Simulation summary

With r2SCAN+rVV10, we obtain for tricarbonyl(trimethylenemethane)ruthenium adsorbed on a full inhibitor layer of trimethoxy(propyl)silane (bound by Si(nPr)(OMe)3 → SiC6H15O3* + ½ H2; 1.4 per nm²) on bare Co(0001) surface (cell footprint 1.47 nm²) (remark: it binds more strongly between the inhibitors) a nearest-neighbour distance from the molecule's O to surface Co of 3.05 angstrom, a height of the precursor's Ru relative to the undisturbed layer's topmost non-H atom of 1.3 angstrom and a sum of the Bader net atomic charges over the adsorbed molecule of -0.04 e.